| Crystal | Space group | System | Theory | Remark | Result |
|---|---|---|---|---|---|
| InAs (F-43m) with S replacing 3.12% of the As atoms (5.6×10²⁰ cm⁻³) | - | neutral dopant repeated periodically, cell clamped at the dopant-free r2SCAN+rVV10 lattice, SO coupling ignored | HSE06 on r2SCAN geometries | not checked against measurements | free-electron-to-donor ratio n/ND 1; computed bandgap of the undoped material 0.381 eV |
| S adsorbed on free-standing single-layer h-BN | - | - | dielectric-dependent range-separated hybrid r2SCAN | - | most stable charge state for EF at midgap 0.00 e; highest stable charge state 1 e; q_min (stable charge states) -1 e |
| the reaction Ta(NH3)Br5* → Ta(NH3)Br4* + Br* on N-terminated ε-TaN(10-11) | - | - | harmonic transition-state theory on rev-vdW-DF2 | this method missed its lab check on barriers; the saddle is mainly another motion than the bond's breaking | log10 k_fwd (s⁻¹) at 200 °C 11.5; log10 k_fwd (s⁻¹) at 300 °C 11.6; log10 k_fwd (s⁻¹) at 400 °C 11.6; log₁₀(k_−1/s⁻¹), reverse step, per site with θ = 1 for each reacting adsorbate, T = 300 °C -18.7 |
| wurtzite AlN | P63mc | Ta_Al, neutral defect with 2 unpaired electrons, concentration 1 × 10²⁰ cm⁻³ | PBEsol (partly with r2SCAN force constants) + T-matrix and Boltzmann transport | the same calculation in r2SCAN missed its lab check; leaves out scattering by the defect's spin or reorientation | ⟨τph-def⁻¹⟩ at 2 THz (mass difference only) 8.6 ns⁻¹; ⟨τph-def⁻¹⟩ at 3 THz (mass difference only) 170 ns⁻¹; ⟨τph-def⁻¹⟩ at 4 THz (mass difference only) 430 ns⁻¹; ⟨τph-def⁻¹⟩ at 6 THz (mass difference only) 73 ns⁻¹; ⟨τph-def⁻¹⟩ at 8 THz (mass difference only) 65 ns⁻¹; ⟨τph-def⁻¹⟩ at 12 THz (mass difference only) 72 ns⁻¹ |
| low-density a-InGaZnO4 model with ρ = 5.24 g·cm⁻³ | - | O atom (of a hydroxyl; neighbours Zn at 2.04 Å (which has 4 O), Zn at 2.18 Å (5 O), In at 2.24 Å (5 O); H at 0.968 Å; 0.97 Å from the defect) at interstitial H (charge -1; as a hydroxyl; nearest metals Zn at 2.5 Å, In at 2.7 Å, Zn at 2.7 Å, Ga at 3.0 Å and Zn at 3.2 Å) | LAK on r2SCAN geometries | such values missed their lab check; a learned potential made the glass; metals trap two of the electrons, and in HSE06 such forms are almost never as stable as charge +1; includes a lasting rearrangement of the glass | ¹⁷O NMR quadrupolar coupling parameter C_Q -6.92 MHz; electric field gradient asymmetry parameter 0.29 |
| wurtzite GaN | P63mc | As on N's site, charge 0, atom: Ga with 3 N at 1.94 Å and 1 As at 2.25 Å, 2.3 Å from the defect | r²SCAN | - | ground-state Bader charge of Ga 1.41 e; Δq_Bader(Ga) relative to the pristine bulk -0.20 e |
| amorphous TiO2 surface with an OH density of 4.1 nm⁻² | - | MoF6 adsorbed, cell footprint 1.46 nm² | transition-state theory on ωB97M-V//r2SCAN+rVV10 | not checked against measurements; one patch of a glass that a learned potential made | Arrhenius activation energy for molecular desorption (250 °C) 0.84 eV; log10 of the molecular desorption rate constant in s⁻¹ at 150 °C 8.1; log10 of the molecular desorption rate constant in s⁻¹ at 250 °C 10.0; log10 of the molecular desorption rate constant in s⁻¹ at 350 °C 11.3; log10 of the molecular desorption rate constant in s⁻¹ at 450 °C 12.2 |
| AlH3(NMe3) adsorbed on bare Cu(111) | - | not dissociated, surface concentration 1.14E14 cm-2 | r2SCAN+rVV10 | at best metastable, as a reacted form is lower in r2SCAN+rVV10 | adsorbate charge state from Bader charge analysis (net charge, electron gain negative) 0.37 e; Φ(with adsorbate) − Φ(without adsorbate) -1.93 eV |
| amorphous In-Ga-Zn oxide (In:Ga:Zn = 2:2:1) | - | Zn atom (bonded to 4 O; 2.50 Å from the defect) at interstitial H (charge -1; as a hydroxyl; nearest metals Zn at 2.5 Å, In at 2.7 Å, Zn at 2.7 Å, In at 3.0 Å and Ga at 3.1 Å) | r²SCAN | such values missed their lab check; a learned potential made the glass; metals trap two of the electrons, and in HSE06 such forms are almost never as stable as charge +1 | ⁶⁷Zn NQCC (C_Q) -13.1 MHz; electric field gradient asymmetry parameter 0.75 |
| B2 RuAl | Pm-3m | r2SCAN structure | r2SCAN with spin–orbit coupling | - | product of bulk resistivity and electron mean free path, ρ₀λ, for constant mean free path 5.71 ×10⁻¹⁶ Ω m² |
| carbon-bridged OSG (SiCOH) with bridging CH2:O = 1:3 (model Si32C16O48H32) | - | one HCl molecule, at the bottleneck of one simulation cell, within a ring of 9 Si, 3 C and 6 O, centered 2.11 Å from the nearest atom of the unperturbed glass, shortest contact H···O 1.87 Å | PBE0-D3(BJ) on r2SCAN+rVV10 geometries | not checked against measurements; the glass is a bond-switching model; the top is approximate, as no saddle converged | permeation barrier (highest point on the lowest-barrier path through the glass, relative to the free gas) 0.63 eV; migration barrier from the lowest-energy site to the highest saddle point on the most favorable path through the glass 1.10 eV |
| amorphous Al2O3 surface with an OH density of 7.2 nm⁻² | - | reaction C6H5S* + H2 → PhSH + H* at a full inhibitor layer of benzenethiol (bound by PhSH + OH* → C6H5S* + H2O; 2.7 per nm²), 1.11 nm² slab cell, gas phase at 10 Pa | transition-state theory on ωB97M-V//r2SCAN+rVV10 | r2SCAN+rVV10 missed its lab check on layers' densities and losses; a higher saddle may lie on the way; one patch of a glass that a learned potential made; the reference surface relaxed to a lower form; the slab has a lower form | log10 of the rate constant of the reverse reaction in s⁻¹ at 250 °C 6.8; decadic logarithm of the reaction probability per incident molecule at 250 °C -16.7 |
| the aqueous oxidation of the Si-Si bond of Si(SiH3)F2-SiH3 (a cluster model of silicon) by H2SO5 | - | 3 further explicit waters, etchant at 1 mol/L, its parts already together, multistep oxidation | r2SCAN-D4/SMD//B3LYP-D4 | this method missed its lab check | Gibbs free energy of activation ΔG‡ at 25 °C for the greatest climb from the reactants or any previously reached minimum 52.9 kJ/mol; lg(k/s⁻¹) per bond from Eyring theory at 25 °C and c(preassociated etchant) = 1 mol/L 3.5 |
| transfer of one hydrogen atom from adsorbed Mo(OH)Cl4 to the Mo/N-terminated β-Mo2N(001) surface to leave adsorbed MoOCl4 | - | - | rev-vdW-DF2 | this method missed its lab check | activation energy (Ea) relative to the adsorbed reactant state 1.11 eV |
| In-Ga-Zn oxide (amorphous, 1:1:4 metal atomic ratio) | - | O atom (bonded to 1 In and 3 Zn; 3.00 Å from the defect) at an O vacancy holding one H (charge -1; as H on metal; the missing O was bonded to 1 In, 1 Ga and 2 Zn; nearest metals Zn at 1.6 Å, In at 1.6 Å, Zn at 2.1 Å, Zn at 2.4 Å and Ga at 2.9 Å) | r²SCAN | such values missed their lab check; a learned potential made the glass; it may ionize in a larger cell; metals trap two of the electrons, and in HSE06 such forms are almost never as stable as charge +1 | ¹⁷O NMR quadrupolar coupling parameter C_Q -0.99 MHz; electric field gradient asymmetry parameter 0.21 |
| orthorhombic HfRhSi | Pnma | geometry optimized at the r²SCAN level, axis convention b < a < c | HSE06 | - | ballistic conductance per unit area across the (001) plane 0.460 ×10¹⁵ S/m²; ballistic conductance per unit area across the (100) plane 0.387 ×10¹⁵ S/m²; ballistic conductance per unit area across the (010) plane 0.457 ×10¹⁵ S/m²; ballistic conductance per unit area across the (110) plane 0.437 ×10¹⁵ S/m²; ballistic conductance per unit area across the (101) plane 0.441 ×10¹⁵ S/m²; ballistic conductance per unit area across the (011) plane 0.474 ×10¹⁵ S/m² |
| gas-phase dissociative ionization e⁻ + TiMeF2 → TiMeF + F⁺ + 2 e⁻ | - | - | ωB97M-V//ωB97X-D3(BJ) | not checked against measurements | Eth (thermochemical, 0 K) 23.83 eV |
| atomic Cl adsorbed on Mo(110) precovered with 5.3 O per nm² | - | 1.12 nm² cell | rev-vdW-DF2 | - | sum of net atomic Bader charges over the adsorbate -0.55 e; change in surface work function after adsorption 0.05 eV; highest harmonic wavenumber of the adsorbate 242 cm-1 |
| amorphous Si3N4 surface with 4.3 NH2 nm⁻² and 4.3 NH nm⁻² | - | tetraisopropoxohafnium adsorbed on a full inhibitor layer of acetylacetone (enol) (bound by Hacac + NH2* → C5H7O2* + NH3; 3.4 per nm²), 1.16 nm² slab cell, gas phase at 10 Pa | transition-state theory on rev-vdW-DF2//r2SCAN+rVV10 | not checked against measurements; crowded by its periodic images; one patch of a glass that a learned potential made; the slab has a lower form; with estimated vibrations | lg θeq for molecular adsorption at 250 °C, with no reactions considered -7.8 |
| amorphous SiO2 surface with an OH density of 4.1 nm⁻² | - | reaction CHO2* + H2O → HCOOH + OH* at a full inhibitor layer of HCOOH (bound by HCOOH + OH* → CHO2* + H2O; 4.1 per nm²), 1.45 nm² slab cell, gas phase at 10 Pa | transition-state theory on HSE06-D3(BJ)//r2SCAN+rVV10 | r2SCAN+rVV10 missed its lab check on layers' densities and losses; one patch of a glass that a learned potential made; the loss may only thin the layer; the reference surface relaxed to a lower form; the slab has a lower form | log₁₀ of the net reaction rate per surface site (s⁻¹) at 150 °C, side reactions ignored 0.9; log₁₀ of the net reaction rate per surface site (s⁻¹) at 250 °C, side reactions ignored 0.7; log₁₀ of the net reaction rate per surface site (s⁻¹) at 350 °C, side reactions ignored 0.6; log₁₀ of the net reaction rate per surface site (s⁻¹) at 450 °C, side reactions ignored 0.6 |
| cubic diamond (C) | - | Zr_i, minimum-energy geometry along the jump path | PBEsol | depends on the cell's size; the same calculation in r2SCAN missed its lab check | P_min (q = 0), lowest principal value of the elastic dipole tensor Pij (P > 0 for expansion) 48.9 eV; second-largest principal component of the elastic dipole tensor for charge state 0 (positive if the defect expands the lattice) 61.6 eV; maximum eigenvalue of the elastic dipole tensor Pij for q = 0 (positive = expansive) 117.7 eV |
| 3-layer stack of MoSi2N4 in AbBcBbA CaAbAaC AcCbCcA stacking | - | site order: bottom to top, uppercase = anion | LDA | not checked against measurements | van der Waals gap between the facing atomic planes of layers 1 and 2 from the bottom 3.000 Å; van der Waals gap between the facing atomic planes of layers 2 and 3 from the bottom 2.855 Å |
| defect complex of an oxygen vacancy and an added nitrogen atom near the a-Al2O3/a-InGaZnO4 heterointerface | - | z = 2.5 Å into amorphous InGaZnO4, with z = 0 at interface 2 | HISS | one site in one model; a nearby site is lower; a lower state of another sort isn't counted; includes a wider rearrangement of the stack; not checked against measurements | binding energy of N relative to a free N atom (positive if bound), charge state +1 before and after binding 5.39 eV |
| gas-phase reaction HfCl4 + Si(OH)(OSiH3)3 → Hf(OH)Cl3 + SiCl(OSiH3)3 | - | second reactant: a molecular model of a lone silanol; surface modeled: silica | ωB97X-D3(BJ) | - | length of the new hafnium–oxygen bond in the first reaction product 1.89 Å; Hf–O Mayer bond order in the first product (new bond) 1.14; q_Hf (Hirshfeld, product 1) 0.72 e; Si–Cl internuclear separation for the new bond in the second-listed product 2.06 Å; Mayer bond order (MBO) of the newly formed Si–Cl bond in the second product 1.12; partial atomic charge (Hirshfeld) of the reaction-center Si in product 2 0.57 e |